Computed values

crystal	space group	case	theory	remark	result	measured
CsCl-type MgLi	-	-	DFT (PBE)	-	elastic tensor component C44 28.81 GPa; Poisson's ratio (Voigt–Reuss–Hill average) 0.237; aggregate compressional wave velocity VP 6.124 km s⁻¹; transverse acoustic velocity vT in polycrystalline form 3.597 km s⁻¹; Debye characteristic temperature from elastic data 436.6 K	-
In5N2Sb3	I-4m2	-	SevenNet-0 (machine-learned potential)	doubtful: it relaxed to a cell whose proportions differ from the given one's by over 8%	elastic tensor component C44 4.16 GPa; Poisson's ratio (Voigt–Reuss–Hill average) 0.468; aggregate compressional wave velocity VP 3.172 km s⁻¹; transverse acoustic velocity vT in polycrystalline form 0.776 km s⁻¹; Debye characteristic temperature from elastic data 88.08 K	-
ordered Al₁.₅Ga₀.₅S₃	R3, no. 146	-	MACE-MPA-0 (machine-learned potential)	-	polycrystalline shear modulus in the Voigt-Reuss-Hill approximation 39.44 GPa; aggregate Young's modulus Y (VRH) 103.8 GPa; elastic tensor component C11 159.6 GPa; elastic tensor component C12 74.99 GPa; elastic tensor component C13 53.42 GPa; elastic tensor component C33 162.5 GPa	-
Al₂GaP₂As	Imm2, no. 44	shear strain of +4.5% between the [001] and [100] directions	DFT (PBEsol)	-	E_strain 7.790 meV atom⁻¹; shear stress τ 2.622 GPa	-
rutile hafnium oxide	-	under biaxial strain of -3% in the (001) plane	DFT (PBE)	-	a 4.730 Å; unit cell dimension c 3.307 Å; density ρ 9.451 g/cc; average nearest-neighbor distance 2.053 Å; shortest O nearest-neighbour distance 2.053 Å; distance from oxygen to the furthest atom in its first coordination sphere 2.098 Å	unstrained HfO2 (phase not stated): density 10.01 g/cm³
ordered In₀.₇₅Ga₀.₂₅P	P4̄3m, no. 215	-	DFT (PBE)	without LO-TO splitting	top zone-centre optical mode 317 cm⁻¹	-
MnKH₃	Pm3̄m, no. 221	-	DFT (PBEsol)	-	average electron effective mass 1.96 m_e	-
ordered Ge₀.₂₅Si₀.₇₅O₂	Cmmm, no. 65	under biaxial strain of +0.8% in the (001) plane	rev-vdW-DF2	-	average electron effective mass 0.41 m_e	-
MoW₃TeSe₇	Pm, no. 6	-	PBE+D3(BJ)	-	shortest Se nearest-neighbour distance 2.504 Å; distance from selenium to the furthest atom in its first coordination sphere 2.657 Å	-
ordered Na₂S₀.₅Se₀.₅	P4/mmm, no. 123	under biaxial strain of -1% in the (001) plane	r²SCAN+D3(BJ)	-	E_strain 1.089 meV atom⁻¹; avg. in-plane stress (+ = tension) -0.625 GPa	-
Nb₂VTaO₁₀	P1, no. 1	under biaxial strain of -4.5% in the (010) plane	DFT (PBE)	-	E_strain 37.63 meV atom⁻¹; avg. in-plane stress (+ = tension) -9.151 GPa	-
WSnSe₄	P2/m, no. 10	-	DFT-LDA	doubtful: it includes the strain energy of another functional's geometry	formation enthalpy -0.27 eV atom⁻¹	-
tin telluride (SnTe)	-	sheet	GLLB-SC	-	calculated minimum direct band gap 0.947 eV	-
YScTa2O8	P2	+1% biaxial strain in the (001) plane	DFT-LDA	-	volume per atom 11.3 Å3/atom	-
ordered WS₁.₂₅Se₀.₇₅	P3m1, no. 156	under biaxial strain of -0.5% in the (0001) plane	PET-MAD-S 1.6+D3(BJ) (machine-learned potential)	-	volume per atom 18.8 Å3/atom	-
SrEu2BiSb4	I4/mcm	-	PBE+U	-	largest on-site spin moment 6.750 μ_B	-